Simulation summary

- Co-Cu-Al compound Co₂CuAl₃ (P4/mmm, no. 123), point defect Cd_Cu, sublattice concentration 1/4: SCAN+rVV10 mean density of states in a window of roughly ±0.4 eV centred on E_F 0.415 states/eV per atom
- scandium selenide (ScSe) (P6₃/mmc, no. 194), neutral point defect v_Se (site 1 of 2), supercell size: 32 atoms, chemical potential limit: Sc-rich: optB88-vdW (remark: doubtful: it includes the strain energy of another functional's geometry) E_f 0.7 eV
- sodium silver chloride (NaAg₂Cl₃) (I4/mmm, no. 139), (100) face, film thickness 7.8 Å: HISS computed lowest direct bandgap 3.856 eV
- tantalum tungsten molybdenum nitride (TaW₂MoN₄) (P6̄m2, no. 187), (112̄0) face, film thickness 5.7 Å: HSEsol+SOC (remark: doubtful: it includes the strain energy of another functional's geometry) γ_surf 2.7 J/m2
- PtB (P-3m1), (11-20) surface, 7.7 Å film: HSE06 vacuum work function 5.2 eV
- Ga₇N₄P₃ (R3m, no. 160): r2SCAN+D3(BJ) computed HOMO-LUMO energy gap ΔE_HL 0.000 eV
- magnesium zinc sulfide (Mg₂Zn₅S₇) (R3m, no. 160), point defect Li_Zn (site 5 of 5), sublattice concentration 1/15: SOGGA (remark: doubtful: it includes the strain energy of another functional's geometry) energy of substitution 0.6 eV
- Mg-Sc-Ag compound Mg₄Sc₃Ag (P4/mmm, no. 123), (110) face, film thickness 12.3 Å: PBEsol mean density of states in a window of roughly ±0.2 eV centred on E_F 1.021 states/eV per atom
- Rh-Ni compound Rh₅Ni₄ (I4/mmm, no. 139), (001) face, film thickness 5.5 Å: HSE06 magnetization M 1.1 μ_B/atom
- TiRuRhAl (F-43m), (110) surface, 4.3 Å film: optB88-vdW computed band gap E_g 0.0 eV
- strontium tin sulfide (SrSnS₂) (Pmn2₁, no. 31), (100) face, film thickness 10.4 Å: HSE06 (remark: doubtful: it includes the strain energy of another functional's geometry) γ_surf 0.6 J/m2
- Mo-Ir compound MoIr₂ (I4₁/amd, no. 141), (101) face, film thickness 7.6 Å: r2SCAN vacuum work function 4.8 eV
- Ti-W-Mn compound Ti₅WMn₄ (P4/mmm, no. 123): PBEsol+DMFT largest long-lived d-shell local moment in the paramagnetic state 0.504 Bohr magnetons, largest instantaneous d-shell magnetic moment 1.986 Bohr magnetons, quasi-particle mass in units of the bare band mass 1.362
- Zn₃HgSSe₃ (P1, no. 1), neutral point defect S_Se (next to 1 Hg and 3 Zn), periodic cell with 32 atoms: HSE06 computed largest energy gap near the Fermi level 1.541 eV, computed HOMO-LUMO energy gap ΔE_HL 1.541 eV
- barium cobalt oxide (Ba₅Co₅O₁₄) (P3̄m1, no. 164): r2SCAN+rVV10 highest spin moment of any atom 2.896 Bohr magnetons
- zinc bismuth fluoride (ZnBi₂F₁₂), freestanding sheet: LDA ionization potential (IP) 10.8 eV
- W3SnS4Se4 (Pm): HSEsol mean density of states in a window of roughly ±0.4 eV centred on E_F 0.154 states/eV per atom
- In2Ga2PAs3 (Pm), neutral In vacancy (next to 3 As and 1 P), 32-atom cell: PBEsol+D3(BJ) (remark: doubtful) net magnetic moment of the simulation cell (spin only) 0.000 Bohr magnetons, highest spin moment of any atom 0.001 Bohr magnetons
- barium strontium germanide (Ba₂SrGe₆) (Immm, no. 71): r2SCAN mean density of states in a window of roughly ±0.4 eV centred on E_F 0.305 states/eV per atom
- Zr-In compound Zr₃In (P6₃/mmc, no. 194), neutral point defect Zr_In (site 1 of 2), supercell size: 32 atoms, chemical potential limit: Zr-rich: PET-OMat-S (machine-learned potential) E_f 0.3 eV
- yttrium scandium phosphide (YSc₅P₆) (C2/m, no. 12), (010) face, film thickness 5.6 Å: PET-MAD-S 1.6 (machine-learned potential) γ_surf 1.8 J/m2
- Zn₄Se₃Te (Pmm2, no. 25), point defect S_Te, sublattice concentration 1/4: r2SCAN+D3(BJ)-ATM computed largest energy gap near the Fermi level 1.903 eV, computed HOMO-LUMO energy gap ΔE_HL 1.903 eV
- Pd₂Ge₂S₄TeSe (Cm, no. 8): MACE-MPA-0 (machine-learned potential) (remark: doubtful: it includes the strain energy of another functional's geometry) enthalpy of mixing ΔH_mix from the C2/m end members PdGeS₂Se and PdGeS₂Te -1.604 meV atom⁻¹
- Nb-W-Mo compound NbW₆Mo₅ (Immm, no. 71): LDA mean density of states in a window of roughly ±0.4 eV centred on E_F 0.507 states/eV per atom
- manganese nickel germanide (Mn₂Ni₃Ge) (R3̄m, no. 166), point defect Ga_Ge, sublattice concentration 1/4: rVV10 mean density of states in a window of roughly ±0.4 eV centred on E_F 0.715 states/eV per atom, spin polarization ratio near the Fermi energy -25.93 %, net magnetic moment of the simulation cell (spin only) 33.36 Bohr magnetons, highest spin moment of any atom 3.537 Bohr magnetons
- Sr-Rh-Sn compound SrRh₂Sn₂ (P4/nmm, no. 129), neutral point defect v_Sr, periodic cell with 30 atoms: r2SCAN average outward displacement of the defect's nearest neighbors -0.019 angstrom, largest displacement of a host atom 0.086 angstrom
- Ti-Ta-W compound TiTa₄W₅ (P4/mmm, no. 123): PBEsol minimum optical phonon frequency ω_min at the Γ point (imaginary modes negative) 39.53 cm^-1
- NiAlSn (F-43m), neutral Ni vacancy, 24-atom cell, from the pure elements: r2SCAN E_f 1.6 eV
- Sr-Zn-In-Ga compound SrZn₂InGa (Imm2, no. 44), (010) face, film thickness 8.7 Å: r2SCAN+D4 mean density of states in a window of roughly ±0.2 eV centred on E_F 0.430 states/eV per atom
- strontium lanthanum niobium nitride (Sr₂LaNbN₄) (Pmn2₁, no. 31), neutral point defect v_N (site 2 of 3), periodic cell with 32 atoms: r2SCAN computed largest energy gap near the Fermi level 0.774 eV, computed HOMO-LUMO energy gap ΔE_HL 0.131 eV
- V-Co compound VCo₂ (C2/m, no. 12): PBEsol atomic volume 11 Å³/atom
- CuTa2O6 (Immm), Sn substituting for Ta, 1 in 8: HSE06 (remark: doubtful: it includes the strain energy of another functional's geometry) energy of substitution 7.3 eV